Simulation summary

Calculations on rhombohedral B₂S₆ScY in R3̄ with PET-OMat-S+D3(BJ) (machine-learned potential) yield a frequency of the lowest Γ-point optical mode (negative values denote imaginary frequencies) of 51.53 cm⁻¹. With MACE-MPA-0 (machine-learned potential), we obtain for an atomically thin sheet of iron selenide (FeSe) (uniaxial strain εxx = -2%, x ∥ shortest lattice vector) a frequency of the lowest Γ-point optical mode (negative values denote imaginary frequencies) of 106.5 cm⁻¹. With SevenNet-0 (machine-learned potential), we obtain for LaBiAl2O6 in R32 a frequency of the lowest Γ-point optical mode (negative values denote imaginary frequencies) of -104.7 cm⁻¹. Calculations on monoclinic Cu₂MgO₄Zn in Pm with MACE-MPA-0 (machine-learned potential) yield a frequency of the lowest Γ-point optical mode (negative values denote imaginary frequencies) of 70.48 cm⁻¹. Calculations on trigonal platinum disulfide (PtS₂) in P3̄m1 (+1.6% axial strain in the [11̄00] direction) with PBE+D3(BJ) yield a frequency of the lowest Γ-point optical mode (negative values denote imaginary frequencies) of 287.8 cm⁻¹. Calculations on an atomically thin sheet of BiSbSe₂Te (ε_biax = +2.25% in plane) with DFT (LDA) yield a frequency of the lowest Γ-point optical mode (negative values denote imaginary frequencies) of 47.81 cm⁻¹. With rVV10, we obtain for monoclinic Ge₇S₈Sn in Cm a frequency of the lowest Γ-point optical mode (negative values denote imaginary frequencies) of 39.13 cm⁻¹. With GFN1-xTB (tight binding), we obtain for 2H-SiC in P63mc (-1% biaxial strain in the (11-20) plane) a frequency of the lowest Γ-point optical mode (negative values denote imaginary frequencies) of 230.0 cm⁻¹.